DFT results

gaseous AsH(OSiMe3), name: hydrido(trimethylsiloxo)arsenic by ωB97M-V//ωB97X-D3(BJ) (remark: not checked against measurements) -> adiabatic IE 7.61 eV
gaseous FeF(CO), name: carbonylfluoroiron by CCSD(T)//ωB97X-D3(BJ) (remark: not checked against measurements) -> adiabatic IE 7.89 eV, vertical electron affinity (VEA) 1.30 eV, adiabatic electron affinity (AEA) 1.52 eV, anion VDE 1.59 eV
gaseous VO(OH)2, name: dihydroxooxovanadium by ωB97M-V//ωB97X-D3(BJ) (remark: not checked against measurements) -> adiabatic IE 8.98 eV, vertical electron affinity (VEA) 0.92 eV, adiabatic electron affinity (AEA) 1.36 eV, anion VDE 1.97 eV
gaseous Al(iBu)2, name: diisobutylaluminium by B2GP-PLYP-D3(BJ)//ωB97X-D3(BJ) -> adiabatic IE 5.60 eV
gaseous VO, name: vanadium monoxide by PBE0-D3(BJ)//ωB97X-D3(BJ) -> adiabatic IE 7.46 eV
gaseous OF, name: oxygen monofluoride by PBE0-D3(BJ)//ωB97X-D3(BJ) -> adiabatic IE 12.62 eV
gaseous FSO3H, name: fluorosulfonic acid by r2SCAN-D4//ωB97X-D3(BJ) -> adiabatic IE 11.72 eV
gaseous SiOCl, name: chlorooxosilicon by r2SCAN-D4//ωB97X-D3(BJ) -> adiabatic IE 9.43 eV
gaseous HfO, name: hafnium monoxide by B2GP-PLYP-D3(BJ)//ωB97X-D3(BJ) (remark: this method's mean absolute error is over its lab check's limit) -> adiabatic IE 7.77 eV
gaseous CH3CHNCHNHCH(CH3)2 by ωB97M-V//ωB97X-D3(BJ) (remark: not checked against measurements) -> adiabatic IE 5.47 eV
gaseous GaCl2(NC4H8), name: dichloro(pyrrolidino)gallium by r2SCAN-D4//ωB97X-D3(BJ) (remark: not checked against measurements) -> adiabatic IE 7.81 eV, adiabatic electron affinity (AEA) 1.34 eV, anion VDE 2.32 eV
gaseous BClBr, name: bromochloroboron by ωB97M-V//ωB97X-D3(BJ) -> adiabatic IE 7.10 eV
gaseous AlH2(NHtBu), name: (tert-butylamido)dihydridoaluminium by PBE0-D3(BJ)//ωB97X-D3(BJ) (remark: not checked against measurements) -> adiabatic IE 8.16 eV
gaseous ZnCl2(C2H4), name: dichloro(ethylene)zinc by B2GP-PLYP-D3(BJ)//ωB97X-D3(BJ) (remark: not checked against measurements; DFT may falsely share the charge between the ion's pieces) -> adiabatic ionization potential (cation consists of loosely bound fragments) 9.87 eV
gaseous CHClBr, name: bromochloromethyl radical by PBE0-D3(BJ)//ωB97X-D3(BJ) -> adiabatic IE 8.22 eV
gaseous PH2F, name: fluorophosphine by B2GP-PLYP-D3(BJ)//ωB97X-D3(BJ) (remark: not checked against measurements) -> adiabatic IE 9.85 eV
gaseous GaCl(NC4H8), name: chloro(pyrrolidino)gallium by ωB97M-V//ωB97X-D3(BJ) (remark: not checked against measurements) -> adiabatic IE 7.02 eV
gaseous AlEt2, name: diethylaluminium by CCSD(T)//ωB97X-D3(BJ) -> adiabatic IE 6.07 eV
gaseous RuBr2, name: ruthenium dibromide by B2GP-PLYP-D3(BJ)//ωB97X-D3(BJ) (remark: not checked against measurements; a ground state's spin is unsure) -> adiabatic IE 9.21 eV
gaseous CF3C(O)C(CF3)2 by ωB97M-V//ωB97X-D3(BJ) (remark: not checked against measurements) -> adiabatic ionization potential (cation consists of loosely bound fragments) 7.71 eV
gaseous Mn(OH)2, name: dihydroxomanganese by CCSD(T)//ωB97X-D3(BJ) (remark: not checked against measurements) -> adiabatic IE 9.41 eV
gaseous CoF4, name: cobalt tetrafluoride by CCSD(T)//ωB97X-D3(BJ) (remark: not checked against measurements; a ground state's spin is unsure) -> adiabatic IE 14.31 eV
gaseous GaHBr2, name: dibromohydridogallium by r2SCAN-D4//ωB97X-D3(BJ) (remark: not checked against measurements) -> adiabatic IE 9.98 eV, vertical electron affinity (VEA) 0.40 eV, adiabatic electron affinity (AEA) 1.52 eV, anion VDE 2.61 eV
gaseous CClI3, name: chlorotriiodomethane by PBE0-D3(BJ)//ωB97X-D3(BJ) (remark: not checked against measurements) -> adiabatic IP (cation undergoes rearrangement) 8.88 eV, vertical electron affinity (VEA) 1.49 eV, adiabatic electron affinity (AEA) 2.05 eV, anion VDE 2.77 eV